Computed values

According to r2SCAN meta-GGA, NiV₄ in C2/m has a lowest Γ-point phonon frequency excluding acoustic modes (imaginary reported as negative) of 132.6 1/cm.

At the HISS level, Al₄Rh₂Ru₄NbTi in C2/m shows a computed band gap E_g of 0.00 eV.

According to r2SCAN meta-GGA, AlGa₂P₃ in Pmm2 has a mass density of 3.525 g/cc, an average nearest-neighbor distance ⟨d_NN⟩ of 2.363 Å, a unit-cell edge length a of 3.863 Å, a lattice parameter b of 11.59 Å, a c-axis length of 5.457 Å and a mean P-site bond distance (CN = 4) of 2.365 Å.

At the HSE03 level, Rh4Ni in I4/m (at 5 GPa) (remark: without LO-TO splitting) shows an ω_max(Γ) of 236 1/cm.

At the DFT (PBEsol) level, TaTiNbAu in P4mm shows a bulk modulus B_0 of 177 GPa.

According to r2SCAN meta-GGA, CuHg2TlTe4 in Cm has a mass density of 7.331 g/cc, an average nearest-neighbor distance ⟨d_NN⟩ of 2.723 Å, a unit-cell edge length a of 16.86 Å, a lattice parameter b of 4.540 Å, a c-axis length of 7.875 Å and a conventional-cell β of 117.6 degrees.

According to HSE06 hybrid DFT, CuAgTi₂ in P4mm has a θ_D^el of 386.1 K.

According to DFT (PBEsol), MgPd5Te in P4/mmm has a bulk modulus B_0 of 146 GPa.

At the r2SCAN meta-GGA level, Ge₃SnO₈ in Pmmm shows a Voigt–Reuss–Hill shear modulus of 126.9 GPa, a polycrystalline Young's modulus (Hill) of 323.3 GPa, a ν (Hill average) of 0.274, a longitudinal wave velocity of the polycrystalline aggregate of 7.989 km s⁻¹ and a speed of sound (shear waves, polycrystal) of 4.458 km s⁻¹.

At the r2SCAN+D3(BJ) level, SbNS₂F₆ in C2/m shows an atomic volume of 16.4 Å3/atom.

At the vdW-DF3-opt1 level, Hf2SSeTe2 in Imm2 shows an electronic density of states near the Fermi level (within about 0.2 eV) of 0.206 states/eV per atom.

At the DFT (PBEsol) level, MgBaTe₂ in Pnma shows a bulk modulus B_0 of 27 GPa.

According to DFT (PBEsol), PtTiSi in P6₃mc (remark: without LO-TO splitting) has an ω_max(Γ) of 344 1/cm.

At the DFT-LDA level, Cu₃AsTe₄ in P-43m (at 0.5 GPa) shows a lowest Γ-point phonon frequency excluding acoustic modes (imaginary reported as negative) of 42.04 1/cm.

According to HSE06 hybrid DFT, ZnMnP₂O₇ in C2 has a net spin moment of 0.45 μB/atom.

According to rVV10, B19 TiAu in Pmma (+1.5% biaxial strain in the (001) plane) has a computed band gap E_g of 0.00 eV.

At the DFT-LDA level, CdSiBi₂ in I-42d (uniaxial strain ∥ [100]: -1%) shows a computed band gap E_g of 0.00 eV.

According to DFT (PBEsol), Ni₂YbSi₂ in I4/mmm has a lowest Γ-point phonon frequency excluding acoustic modes (imaginary reported as negative) of 127.6 1/cm.

According to r2SCAN+D3(BJ)-ATM, RhPdBi₄ in P2/m has an atomic volume of 24.3 Å3/atom.

At the r2SCAN meta-GGA level, Sr₃BaO₄ in Pm-3m (at 4 GPa) shows a lowest Γ-point phonon frequency excluding acoustic modes (imaginary reported as negative) of 79.18 1/cm, a mean phonon thermal conductivity κ_ph at a temperature of 300 K of 6.864 W/mK and a direction-averaged lattice contribution to the thermal conductivity at room temperature with every element isotopically pure of 6.881 W/mK.

At the PET-OMAD-S (machine-learned potential) level, Al₂Ag₃Cu₃ in P-62m shows a formation energy per atom of -0.08 eV/atom.

At the r2SCAN meta-GGA level, ZrAuIn in P63/mmc shows an atomic volume of 20.5 Å3/atom.

According to r2SCAN meta-GGA, Al₃Cu₂Ni in Cmmm has a mass density of 5.930 g/cc, an average nearest-neighbor distance ⟨d_NN⟩ of 2.504 Å, a unit-cell edge length a of 4.113 Å, a lattice parameter b of 12.34 Å, a c-axis length of 2.942 Å and a mean Ni-site bond distance (CN = 12) of 2.646 Å.

At the HSE06 hybrid DFT level, ScAlO3 in R-3 shows a computed E_g (direct) of 6.438 eV.

According to DFT-LDA, Sc₂Ag₂SSe₃ in C2 has a computed band gap E_g of 1.59 eV.

At the HSE06 hybrid DFT level, Li₆Cl₂IBr₃ in P1 shows a computed band gap E_g of 5.67 eV.

At the DFT (PBEsol) level, Fe₂MgO₃ in C2/m (at 1.5 GPa) (remark: not the ground state) shows a net spin moment of 0.00 μB/atom.

At the PBEsol+D3 level, CuK₄CsO₂Se in P4/mmm (+1.5% [001] uniaxial strain, lateral dimensions fixed) shows a computed band gap E_g of 1.16 eV.

At the DFT-LDA level, NiFeSi₂ in P4/mmm shows an electronic density of states near the Fermi level (within about 0.2 eV) of 0.727 states/eV per atom, a mean carrier speed at the Fermi energy of 3.067 10⁵ m/s, a spin polarization P close to the Fermi level of 2.58 % and a largest on-site spin moment of 0.382 μB.

At the r2SCAN meta-GGA level, LiTCB in P-43m shows a formation energy per atom of -0.07 eV/atom.

At the DFT (PBEsol) level, Al₃GaP₃Sb in R3m shows a formation energy per atom of -0.37 eV/atom.

At the HSE06 hybrid DFT level, Pb₂FrF₅ in I4/mmm (remark: doubtful) shows an electron effective mass of 0.77 m_0.